Calculated properties

crystal; space group; case; functional; result
rhombohedral ordered Rb0.75Li0.25Br; #167; temperature: 300; PET-MAD, anharmonic (SCPH), on a structure that the potential relaxed and DFT didn't; "static ω_min in the supercell (SCPH, ML potential, T = 300 K) 14 1/cm; static ω of the softest cell-doubling phonon (T = 300 K, SCPH, ML potential) 25 1/cm; static frequency of the lowest Γ-point optical phonon, if polar, at room temperature from SCPH with a machine-learned potential 34 1/cm; anharmonicity measure σ including zero-point motion at room temperature from SCPH with a machine-learned potential 0.38; vibrational contribution to the free energy at room temperature by SCPH with a machine-learned force field (MLFF) -76.0 meV/atom; dynamical stabilization temperature (SCPH, machine-learned potential) 0.0 K"
CdZn(CN2)2; I212121; temperature: 300; PET-OMAD, anharmonic (SCPH), on a structure that the potential relaxed and DFT didn't; "static ω_min in the supercell (SCPH, ML potential, T = 300 K) 33 1/cm; static ω of the softest cell-doubling phonon (T = 300 K, SCPH, ML potential) 33 1/cm; static frequency of the lowest Γ-point optical phonon, if polar, at room temperature from SCPH with a machine-learned potential 39 1/cm; anharmonicity measure σ including zero-point motion at room temperature from SCPH with a machine-learned potential 0.26; vibrational contribution to the free energy at room temperature by SCPH with a machine-learned force field (MLFF) 66.7 meV/atom; dynamical stabilization temperature (SCPH, machine-learned potential) 0.0 K"
CsIn2SbAs; Pmmn; temperature: 300; PET-MAD, anharmonic (SCPH), on a structure that the potential relaxed and DFT didn't; "static ω_min in the supercell (SCPH, ML potential, T = 300 K) 7 1/cm; static ω of the softest cell-doubling phonon (T = 300 K, SCPH, ML potential) 9 1/cm; anharmonicity measure σ including zero-point motion at room temperature from SCPH with a machine-learned potential 0.34; vibrational contribution to the free energy at room temperature by SCPH with a machine-learned force field (MLFF) -79.3 meV/atom; anharmonicity measure σ^A at room temperature without zero-point motion (SCPH, machine-learned potential) 0.34"
hexagonal SrAs; #189; temperature: 300; PET-OMAD, anharmonic (SCPH), on a structure that the potential relaxed and DFT didn't; "static ω_min in the supercell (SCPH, ML potential, T = 300 K) 33 1/cm; static ω of the softest cell-doubling phonon (T = 300 K, SCPH, ML potential) 49 1/cm; anharmonicity measure σ including zero-point motion at room temperature from SCPH with a machine-learned potential 0.23; vibrational contribution to the free energy at room temperature by SCPH with a machine-learned force field (MLFF) -45.7 meV/atom; dynamical stabilization temperature (SCPH, machine-learned potential) 0.0 K; anharmonicity measure σ^A at room temperature without zero-point motion (SCPH, machine-learned potential) 0.22"